First-principles data

DFT (r2SCAN) gives CaAgIn4 (Cmcm) a 4d orbital population per Ag atom (occupied states) of 9.7, a mean energy of the filled silver 4d states measured from the Fermi level of -5.69 eV, a 5s orbital population per In atom (occupied states) of 1.3, a mean energy of the filled indium 5s states measured from the Fermi level of -5.46 eV, a 5p orbital population per In atom (occupied states) of 2.2 and a mean energy of the filled indium 5p states measured from the Fermi level of -3.10 eV.
DFT (r2SCAN) predicts that trigonal CoRhSb2 (P-3m1) has a 3d orbital population per Co atom (occupied states) of 8.1, a mean energy of the filled cobalt 3d states measured from the Fermi level of -1.69 eV, a 4d orbital population per Rh atom (occupied states) of 8.5, a mean energy of the filled rhodium 4d states measured from the Fermi level of -2.87 eV, a 5s orbital population per Sb atom (occupied states) of 1.6 and a mean energy of the filled antimony 5s states measured from the Fermi level of -10.07 eV.